Simulation summary

crystal; system; method; remark; isotropic hfcc a(³¹P) [MHz]; ³¹P dipolar HFC A_dip (A∥ = A_iso + 2A_dip) [MHz]
InP; V(P)–V(In), charge -1, spin 1/2, about C3v symmetry, nucleus: P with 3 In at 2.51 to 2.53 Å, 4.83 Å from the atom with the most spin, mean of 3 alike; r2SCAN on HSE06 geometries; "this charge is never the stable one; the isotropic part lacks core polarization"; 3.10; 0.99
GaP; V(P)–V(Ga), charge -3, spin 1/2, about Cs symmetry, nucleus: P with 4 Ga at 2.36 to 2.37 Å, 6.03 Å from the atom with the most spin, mean of 2 alike; PBEsol on HSE06 geometries; "the isotropic part lacks core polarization; in a test radical the isotropic part was over 25% off the all-electron value"; 75.9; 4.54
alpha-quartz SiO2; P(Si)–Ga(Si), charge -1, spin 1/2, about C1 symmetry, nucleus: P with 4 O at 1.54 to 1.70 Å, part of the defect and with the most spin; r2SCAN on HSE06 geometries; "this charge is never the stable one; the isotropic part lacks core polarization"; 3125; 137